Calculated properties

r2SCAN+rVV10 predicts that monoclinic CuBr₂ (C2/m, monoclinic) has an energy above hull of 26 meV/atom, a cohesive energy of 2.76 eV/atom and a density of 4.82 g/cm³. In the lab, CuBr2 (monoclinic, C2/m) shows a density of 4.77 g/cm³ (298 K).